[DFT (PBEsol)] α-cristobalite SiO2(101) with 4.9 single silanols per nm², band of the bend of OH bonded to Hf and Si (mixed with the Si-O stretch of OH bonded to Si; bend of OH bonded to Si; the higher in wavenumber of 2 such; 2 modes per cell) at the reacting site before the step Hf-O-H* + HfCl4 → Hf-O-HfCl3* + HCl (earlier: HfCl4 binds at O-H and loses Cl as HCl, then H2O replaces the grafted group's Cl with OH, releasing HCl (three times)), 1.6 nm² cell (remark: not checked against measurements): integrated IR absorption intensity per cell, polarised along the surface normal = 280 km/mol